At the LAK on r2SCAN geometries level, a Zn atom (bonded to 4 O; 2.92 Å from the defect) at an O vacancy (charge 0; the missing O was bonded to 1 In, 1 Ga and 2 Zn; nearest metals Zn at 1.7 Å, Ga at 1.8 Å, Zn at 2.3 Å, In at 2.4 Å and Zn at 2.9 Å) in InGaZnO4 quenched into the amorphous state at 3 K ps⁻¹ (remark: such values missed their lab check; a learned potential made the glass) shows a C_Q (e²qQ/h) of ⁶⁷Zn of -20.8 MHz.